crystal	system	method	remark	final-state (screening) part of the Ga 2p3/2 shift (relative to the substrate's own line) [eV]
GaN(0001), with H on three in four of the top Ga atoms	surface Ga atom (bonded to 3 N; 0.5 Å below the surface's top heavy atom; one of 3 alike)	r2SCAN ΔSCF on r2SCAN+rVV10 geometries	its lab check passed, but had no case like this; the slab has an unscreened polarization field	0.05